Computed values

Compound; Case; Method; Remark; Hf 4f7/2 core ionization energy (relative to the vacuum level of the surface with no adsorbate, calibrated using one experimental peak) [eV]
hydroxylated (-111) surface of monoclinic HfO2 with 2.3 terminal and 2.3 bridging OH groups per nm²; "surface Hf atom (bonded to 6 O, and to Cl of the adsorbate; 1.6 Å below the adsorbate-free surface's top heavy atom) beside intact adsorbed HfCp2Cl2, coverage = 0.76/nm2"; PBEsol ΔSCF on r2SCAN+rVV10 geometries; "its lab check passed, but had no case like this; its calibration, in a metal, may not carry over; less sure for a transition metal in a compound"; 21.10